[DD-PBE0 on HSE06 geometries] aluminum nitride, Fe-for-Al substitution, charge -1, spin 2, about Cs symmetry, nucleus: Al with 4 N at 1.86 to 1.90 Å, 3.05 Å from the atom with the most spin: e²qQ/h of ²⁷Al = -2.29 MHz, N↑ − N↓ in the atom's Voronoi cell = 0.006 electrons
[PBEsol on HSE06 geometries] corundum (aluminium oxide), pair made of a C-for-Al substitution and a La-for-Al substitution, charge +2, spin 1/2, about C1 symmetry, nucleus: Al with 6 O at 1.84 to 1.97 Å, 3.75 Å from the atom with the most spin (remark: the sign means little, as η is near 1): e²qQ/h of ²⁷Al = -2.02 MHz